Computed values

According to HISS, a (110) thin film of ordered Mg0.5Zn0.5Te (about 11 Å thick) has a computed smallest direct gap of 3.333 eV. According to GGA-PBEsol, TaAl6 (I4/mmm, #139) has a lowest optical phonon at the zone centre (negative if imaginary) of 54.37 cm⁻¹. According to r²SCAN, Ba2MgAsSb(100) (Cmc21, #36) (9.5 Å film) has a surface energy of 0.72 J/m2. At the HSE level, Ba4N2HBr(11-20) (R-3m, #166) (10.0 Å film) shows an electron affinity of 1.14 eV. At the SOGGA level, the (10-10) surface of SrNiO3 (P63mc) (18.5 Å film) (remark: doubtful: it includes the strain energy of another functional's geometry) shows a surface energy of 0.65 J/m2. At the r2SCAN-L level, GaAl2As3 (Cm, #8) (remark: doubtful) shows an electron effective mass of 0.35 m_e. At the PET-MAD-S 1.6 (machine-learned potential) level, Pt2AuGa2 (P4/mbm, #127) shows a volume of 15.9 Å³/atom. According to GGA-PBEsol, PdCu5Ag3 (Imm2) has a formation energy of 0.04 eV/atom. At the GGA-PBEsol level, ordered SnSe0.5Te0.5 (Pmc21, #26) shows a volume of 28.7 Å³/atom. At the LDA level, PbHg3Se4 (I-42m, #121) shows an electron effective mass of 0.22 m_e. At the r2SCAN+rVV10 level, the neutral O vacancy (VO) (site 4 of 4) in HFeO2 (P1, #1) (32-atom cell) shows a mean outward shift of the defect site's first shell of neighbours of -1.144 Å and a largest shift of a host atom of 1.163 Å. According to LDA+U, Hf2FePtSb2(110) (I-42d, #122) (10.9 Å film) (remark: doubtful: it includes the strain energy of another functional's geometry) has a surface energy of 1.94 J/m2.